Calculated properties

the gas-phase dissociation CuCl(CNMe)⁺ → Cu(CNMe)⁺ + Cl, CNMe: methyl isocyanide / ωB97M-V//ωB97X-D3(BJ) (remark: not checked against measurements; unsure, as CCSD(T) disagrees; the double hybrid and the other functionals disagree) / D(0 K) 1.62 eV
hexagonal MoSi2, point defect Ni_i / HSE06 (remark: a lower state may be missing; this method missed its lab check) / single stable charge state of the dopant 0.00 e
gaseous TiBr2, name: titanium dibromide / binary-encounter-Bethe (BEB) theory on Hartree-Fock orbitals with an ωB97M-V threshold (remark: not checked against measurements; Hartree-Fock's electronic state may differ from DFT's) / electron-impact ionisation rate coefficient for Maxwellian electrons at kT = 2 eV 4.2e-16 m³/s / electron-impact ionisation rate coefficient for Maxwellian electrons at kT = 3 eV 3.4e-15 m³/s / electron-impact ionisation rate coefficient for Maxwellian electrons at kT = 5 eV 2.1e-14 m³/s / electron-impact ionisation rate coefficient for Maxwellian electrons at kT = 10 eV 9.6e-14 m³/s
gaseous Pt, name: platinum atom / ωB97M-V//ωB97X-D3(BJ) (remark: not checked against measurements; a ground state's spin is unsure) / AEA 1.74 eV